First-principles data

According to transition-state theory on r2SCAN+rVV10 (no better than guessing on published processes), the initial uptake of tetrakis(dimethylamido)hafnium after the inhibitor (dimethylamino)trimethylsilane (100 Pa; a full layer wherever it stays) on bare W(110) surface against a hydroxylated ZrO2(-111) surface of the monoclinic phase, with 4.5 bridging OH per nm² (precursor partial pressure 10 Pa) (remark: this method missed its lab check on sticking probabilities; first steps on ideal surfaces, not a film's selectivity; this approach missed its lab check on selectivity; uptake on W(110) may be too high) has a log10(R_W(110)/R_ZrO2) for uptake at 150 °C of 38.6.